First-principles data

Formula	Space group	Theory	Energy of mixing from MgZnSnO4 and MgZnSiO4 in the Imma structure [meV/atom]
Mg2Zn2SnSiO8	Imm2	GGA-PBE	27.18